First-principles data

Compound, System, Method, Remark, Magnesium-25 hyperfine interaction along the principal axis of weakest coupling [MHz], Principal value of A(²⁵Mg) with the second-largest magnitude [MHz], Largest-magnitude ²⁵Mg A-tensor eigenvalue [MHz]
MgO, "Sc_{Mg}–Sc_{Mg} pair, charge 0, spin 1, about D2h symmetry, nucleus: Mg with 6 O at 2.08 to 2.15 Å, 2.95 Å from the atom with the most spin, mean of 4 alike", HSE06, the isotropic part lacks core polarization, 0.12, 0.18, -0.57